compound; space group; system; method; remark; result
wurtzite gallium(III) nitride; P63mc; Ni_i defect, charge +1, spin 1/2, about Cs symmetry, nucleus: Ni with 3 N at 1.92 to 1.98 Å and 6 Ga at 2.31 to 2.46 Å, part of the defect and with the most spin; r2SCAN on HSE06 geometries; -; spin density integrated over the atom's Voronoi cell 0.794 electrons
TiCl4 adsorbed on the Si-terminated C54-TiSi2(111) surface precovered with 8.8 Si atoms/nm²; -; 1.36 nm² cell; rev-vdW-DF2; this method missed its lab check on clean surfaces; "ΔE_ads (negative for stable adsorption) -0.53 eV; weakening of adsorption relative to the clean surface (positive if weaker) 0.24 eV"